Calculated properties

Compound & Symmetry & Functional & Result \\
\hline
Hg₃OsF₆ & C2/m & r2SCAN+rVV10 & atomic volume 16.1 Å³/atom \\
Rb₃Pb₂CeS₆ & C2/m & r2SCAN+rVV10 & λ at the reflectance dip 510 nm; reflectivity at the bottom of the spectral dip 15 % \\
Pd2S3 & Pmmn & r2SCAN+rVV10 shifted to the HSE06 gap & refractive index for 589 nm light polarised parallel to the a-axis 4.21; index of refraction along b at a wavelength of 589 nm 5.17; c-axis refractive index at 589 nm 3.42 \\
Ba4SrRu3O12 & P63mc & DFT (r2SCAN) & hole effective mass mh* in the (001) plane 5.1 m_0; hole effective mass along [001] 4.4 m_0 \\
Na₃CuCl₆ & R3̄m & hybrid DFT (HSE06) & computed Eg 1.49 eV \\
La₆CuGa₅ & Cmmm & DFT (r2SCAN) & volume-normalised absorption cross-section of a small spherical particle in water over 400–700 nm 17 μm²/μm³; volume-normalised absorption cross-section of a small spherical particle in water over 700–1350 nm 3.9 μm²/μm³ \\
LiMnPu₂O₈ & Cmmm & r2SCAN+U & formation enthalpy -2.39 eV per atom \\
MgTi₃S₆ & P3̄m1 & r2SCAN+rVV10 & atomic volume 18.5 Å³/atom \\
Y₅Ir₄Cu & P4/mmm & DFT (r2SCAN) & magnetization M 0.00 Bohr magnetons per atom \\
SrGeS₃ & C2/m & r2SCAN+rVV10 & mean net atomic charge of Sr from Bader analysis 1.59 e; mean net atomic charge of Ge from Bader analysis 1.44 e; mean net atomic charge of S from Bader analysis -1.01 e \\
LiAgIn₂S₄ & I4̄ & DFT (r2SCAN) & splitting of the top two valence bands 0.00 eV \\
Sc2RuGe & P4/mmm & DFT (r2SCAN) & imaginary part of the interband dielectric function at 3 eV 15; imaginary part of the interband dielectric function at 5 eV 9.6 \\
Ba₂Pd₃ZnGe₄ & P4̄m2 & DFT (r2SCAN) & imaginary part of the interband dielectric function at 3 eV 6.3; imaginary part of the interband dielectric function at 5 eV 6.8 \\
A-site-ordered perovskite SrCu₃Ru₄O₁₂ & - & DFT (r2SCAN) & magnetization M 0.25 Bohr magnetons per atom \\
ordered Sc₂Se₂.₅S₀.₅ & C2/m & DFT (r2SCAN) & bulk modulus B0 52 GPa \\
Ca2TaMoO6 & P21/m & r2SCAN+U & G-modulus 86.8 GPa; Young's modulus 223 GPa; Poisson ratio 0.28; density 6.14 g/cm^3; bulk modulus of elasticity 171 GPa; elastic anisotropy index Aᵁ 0.33 \\